1. Ta2MoN3 (P-62c): DFT (PBEsol) formation energy -1.0 eV/atom
2. SrScAg5 (I-4m2): HSE06 hybrid DFT formation energy -0.1 eV/atom
3. GaAl2BP4 (Amm2): PET-OMAD-S (machine-learned potential) formation energy -0.3 eV/atom
4. ThNI (P4/nmm): r²SCAN+D3(BJ) formation energy -2.2 eV/atom
5. Zr6ZnAg (Pm-3): r²SCAN+SOC formation energy -0.1 eV/atom
6. InAuSb2 (Pmm2): HSE06 hybrid DFT (remark: doubtful: the cells may differ in a second way, such as a distortion that only some of them made, so their differences needn't come from the stated change) formation energy 0.0 eV/atom
7. K2GeH6 (Fm-3m): HSE06 hybrid DFT formation energy 0.0 eV/atom
8. KCuTe (P6_3/mmc): BEEF-vdW formation energy -0.6 eV/atom
9. CaAlInO4 (P2_1/m): r2SCAN meta-GGA formation energy -2.7 eV/atom
10. Hf5SnSe12 (F222): AM05 (remark: doubtful: it includes the strain energy of another functional's geometry) formation energy -1.1 eV/atom
11. ScHfNO2 (I212121): r2SCAN meta-GGA formation energy -3.1 eV/atom
12. CaPdCl5 (C2/c): r2SCAN meta-GGA formation energy -1.5 eV/atom
13. zinc-blende MgS: rev-vdW-DF2 formation energy -1.6 eV/atom [measured: MgS (rock-salt, Fm-3m): formation enthalpy = -351 kJ/mol (298 K)]
14. Ti2AgAl3 (P3m1): MS-PBEl formation energy -0.1 eV/atom
15. YInCu (I4mm): optB88-vdW formation energy -0.2 eV/atom
16. BaCaCu2AsP (C2/m): MACE-MPA-0 (machine-learned potential) formation energy -0.8 eV/atom
17. La3In2Ga (P-3m1): optPBE-vdW formation energy -0.5 eV/atom
18. Sn2S3Te (Pm): BEEF-vdW formation energy -0.3 eV/atom
19. Ti5Nb3 (P4/mmm): PET-OMAD-S (machine-learned potential) formation energy 0.1 eV/atom
20. Bi2Sc2STe5 (R3m): r²SCAN+rVV10 formation energy -0.9 eV/atom
21. MnNi5 (Cmmm): optB86b-vdW (remark: doubtful: it includes the strain energy of another functional's geometry) formation energy -0.1 eV/atom
22. SnCd2Te3 (Pmn2_1): HSE06 hybrid DFT formation energy -0.4 eV/atom
23. KLaCs2I6 (R3): PBEsol+D3(BJ) (remark: doubtful: it includes the strain energy of another functional's geometry) formation energy -1.8 eV/atom
24. TaS (P6_3/mmc): TPSS formation energy -0.7 eV/atom
25. RuCu (P4/nmm): r2SCAN meta-GGA formation energy 0.2 eV/atom
26. KRbLaBiSe4 (P2/m): r2SCAN meta-GGA formation energy -1.5 eV/atom
27. CoPSe (Pmn2_1): vdW-DF2 formation energy -0.3 eV/atom
28. MgZn4O5 (I-4m2): HSE06 hybrid DFT formation energy -1.8 eV/atom
29. Hg2Zn3S2Te3 (R3m): SG4 (remark: doubtful: it includes the strain energy of another functional's geometry) formation energy -0.3 eV/atom
30. Zr4InC2Se (P-6m2): HSE06 hybrid DFT (remark: doubtful: it includes the strain energy of another functional's geometry) formation energy -1.1 eV/atom
31. TaTi3CN3 (P4mm): r2SCAN meta-GGA formation energy -1.6 eV/atom
32. CaSc3 (P-6m2): AM05 formation energy 0.1 eV/atom